Simulation summary

* grain boundary on the (10-12) plane in Ru: r2SCAN meta-GGA GB energy 1.00 J/m2, GB excess volume 0.0906 Å
* Σ = 9 (114) coincidence site lattice boundary in pure molybdenum: r2SCAN meta-GGA GB energy 2.112 J/m2, GB excess volume 0.292 Å
* a Σ11(113) grain boundary in Cu: r2SCAN (VASP, on a learned potential's structure, cutoff ev: 450, mesh ang: 32) GB energy 0.36 J/m2